Calculated properties

formula  space group  case  theory  remark  result
MgO in the rock-salt structure with Be occupying 2 of the 16 Mg sites in the cell  -  one quasi-random cell, (111) film at -2% biaxial strain, space group P1  DFT (PBEsol)  not checked against measurements  strain energy referenced to the fully relaxed, stress-free cell 16.1 meV per formula unit; mean biaxial stress (negative if compressive) -7.3 GPa
clean (110)-oriented NiAl surface  -  Cl atom (bonded to Al and 2 Ni of the surface) of reacted SiCl4 (split into Cl3Si (on Al and Ni) and Cl (on Al and Ni)), coverage 1.08 per nm²  RPBE ΔSCF on r2SCAN+rVV10 geometries  not checked against measurements; other products may be lower  ΔE_B(Cl 2p3/2) relative to Si-bonded Cl in SiCl4 gas with the surface's pre-adsorption work function added -3.09 eV
Σ5 (210)[001] symmetric tilt grain boundary in CsCl-type RhAl  -  -  DFT (r2SCAN)  not checked against measurements  interfacial work of separation 3.05 J m-2
clean (0001) surface of ruthenium  -  HfCl4 adsorbed on a full inhibitor layer of diethyl disulfide (bound by Et2S2 → 2 C2H5S*; 2.5 per nm²), less one molecule per cell,, 1.57 nm² cell  transition-state theory on optB88-vdW//r2SCAN+rVV10  not checked against measurements; with estimated vibrations  Arrhenius activation energy of molecular desorption at 250 °C 2.65 eV; log10 of the molecular desorption rate constant in s⁻¹ at 150 °C -14.0; log10 of the molecular desorption rate constant in s⁻¹ at 250 °C -7.9; log10 of the molecular desorption rate constant in s⁻¹ at 350 °C -3.8
OH-terminated amorphous Ta2O5 (4.7 OH nm⁻²)  -  reaction [C4H9S]* + Hf(NMe2)4 → NMe2* + [C4H9S]Hf(NMe2)3 (Hf(NMe2)4 = tetrakis(dimethylamido)hafnium) at a full inhibitor layer of butanethiol (bound by BuSH + OH* → C4H9S* + H2O; 3.1 per nm²), 1.27 nm² cell  optB88-vdW//r2SCAN+rVV10  not checked against measurements; one patch of a glass that a learned potential made; the slab has a lower form  overall energy change of reaction from isolated reactants to isolated products 0.04 eV
H-terminated Si(001)-(2×1) except at the reaction site  -  reaction SiHCl(g) → SiHCl* (addition to dangling bonds; the Si atom bridges the two sites) at the two atoms of one dimer (bare Si and bare Si), 2.36 nm² cell  rev-vdW-DF2//r2SCAN+rVV10  not checked against measurements; one of the step's bonds has already formed  binding energy before reaction (negative if bound) -1.69 eV
hydrogenated amorphous carbon (a-C:H) with 36% H (modelled as C96H54)  -  one HCl molecule, at one cell's lowest site, centred 2.36 Å from the nearest atom of the undisturbed glass, closest contact H to H 2.07 Å  rev-vdW-DF2 on r2SCAN+rVV10 geometries  not checked against measurements; the glass is a bond-switching model; for the intact gas, which may also react with the glass  dissolution energy (referenced to the free gas, negative if favorable) 0.24 eV
slab model of the orthorhombic Pca21 HfO2 (101) surface (free-standing, 12 cation layers)  -  polar axis c, with 3 H2O taken up on each face and 1 × (H⁺ taken off on the positive face and H⁺ added on the negative face) per 36 Å² cell  r2SCAN+rVV10  not checked against measurements  bond length averaged over cation layer 1 counting inward from the face toward which the polarization points 2.091 Å; bond length averaged over cation layer 2 counting inward from the face toward which the polarization points 2.153 Å; bond length averaged over cation layer 3 counting inward from the face toward which the polarization points 2.129 Å; bond length averaged over cation layer 4 counting inward from the face toward which the polarization points 2.130 Å; bond length averaged over cation layer 5 counting inward from the face toward which the polarization points 2.131 Å; bond length averaged over cation layer 6 counting inward from the face toward which the polarization points 2.131 Å
wurtzite Al0.83Sc0.17N containing 2.08 at.% yttrium relative to total cations  -  stress-free, one quasi-random Al39Sc8YN48 cell  DFT (r2SCAN)  -  ε_11^S (static, ⊥ c) 8.83; low-frequency dielectric constant for E ∥ c, clamped cell 11.03
hexagonal lanthanum oxide  -  La-site Cr  G₀W₀@r2SCAN + r2SCAN relaxation energies  less sure for a partly filled d or f shell; r2SCAN misplaces the host's 4f levels; the host's gap may be too narrow; not converged with the cell's size; not checked against measurements  E(+2/+3) - E_VBM 1.22 eV
amorphous InGaZnO4 of low density (4.75 g/cm³)  -  Zn atom (bonded to 4 O; 3.89 Å from the defect) at interstitial H (charge +1; as a hydroxyl; nearest metals Zn at 2.4 Å, Ga at 2.5 Å, Ga at 2.6 Å, In at 2.8 Å and In at 3.0 Å)  HSE06 on r2SCAN geometries  such values missed their lab check; a learned potential made the glass; includes a lasting rearrangement of the glass  ⁶⁷Zn quadrupole coupling C_Q (eQV_zz/h) -27.6 MHz
C2H4* on Si-terminated PtSi(011) (setting with b < a < c)  -  -  r2SCAN+rVV10//rev-vdW-DF2  the same calculation in rev-vdW-DF2 missed its lab check  E_ads (negative if bound) -2.14 eV; energy of formation from CH4(g) and H2(g) 0.48 eV
wurtzite AlN with Hf replacing Al at the 180° domain wall on (21-30)  -  an IDB* with a kink every 2½ cells, whose step moves those kinks, at -2% biaxial strain across the polar axis, charge +1, one defect per 81 Å² of wall  LDA on r2SCAN+rVV10 geometries  not checked against measurements; uncorrected for its images' field, which can attract the wall  binding energy between defect and domain wall, E_b > 0 for attraction 0.022 eV; abs(ΔE) between the two domains 0.000 eV
bare TiN(100)  -  reaction MoO2Cl2 → MoO2Cl* + Cl* at a full inhibitor layer of hexanethiol (bound by HexSH → C6H13S* + ½ H2; 5.6 per nm²), 1.78 nm² cell  optB88-vdW//r2SCAN+rVV10  not checked against measurements; other bonds change too; the inhibitors move aside, over an unknown barrier  reaction energy with the products still adsorbed, referenced to the separated reactants -1.30 eV
a-InGaZnO (In:Ga:Zn = 1:4:1)  -  O atom (neighbours Ga at 1.86 Å (which has 4 O), Ga at 1.87 Å (4 O), Zn at 2.32 Å (5 O), In at 2.42 Å (4 O); 3.23 Å from the defect) at an O vacancy (charge 0; the missing O was bonded to 1 In and 1 Ga; nearest metals Ga at 1.6 Å, In at 1.7 Å, Ga at 2.8 Å, Zn at 3.0 Å and Ga at 3.7 Å)  DFT (r2SCAN)  such values missed their lab check; a learned potential made the glass  C_Q(¹⁷O) 4.68 MHz; asymmetry parameter of the nuclear quadrupole interaction 0.54
GaAs  F-43m  ordered alloy with P on 1 of 4 As sites, neutral Ga4As3P cell of symmetry P-43m, in shear on (111) along [11-2], other stresses relaxed  DFT (r2SCAN)  -  strain along the plane normal under 1.4% shear 0.0 %; strain along the plane normal under 3.5% shear 0.0 %; strain along the plane normal under 7% shear 0.0 %; strain along the plane normal under 10.5% shear 0.1 %; strain along the plane normal under 14% shear 0.2 %; strain along the plane normal under 17.5% shear 0.2 %